First-principles data

tetragonal In$_2$NbPd$_3$ (P4/mmm, #123) | r2SCAN, for the best-conducting or the mean polarisation (remark: above a zero of ε1 at 1.96 eV that is too damped to count) | energy of the lowest plasmon for the best-conducting or the mean polarisation: 11.80 eV
tetragonal BaGe$_2$Pd$_2$ (I4/mmm, #139), wavelength: 633, thickness: 10 | PBEsol, for the best-conducting or the mean polarisation (remark: above a zero of ε1 at 1.44 eV that is too damped to count) | energy of the lowest plasmon for the best-conducting or the mean polarisation: 11.87 eV